Computed values

## Ba5ClSb3 (space group P63/mcm)
r2SCAN+rVV10 results
field gradient Vzz (Sb): 6.47 ×10²¹ V/m²
field gradient's asymmetry (Sb): 0.86
quadrupole coupling size (Sb): 85.0 MHz
highest NQR line (Sb): 23.0 MHz
field gradient Vzz (Cl): 0.79 ×10²¹ V/m²
field gradient's asymmetry (Cl): 0.00

## CaCu2Mg2Si2 (space group R-3m)
r2SCAN results
bulk modulus: 71 GPa

## Y3Ru2Zn4 (space group C2/m)
r2SCAN results
formation energy: -0.3 eV per atom

## CoGaRuY2 (space group Imm2)
r2SCAN results
Curie temperature: 334 K